HISS predicts that Rh3Ni3Ru2Al8 [P4/mmm] has a calculated band gap of 0.0 eV.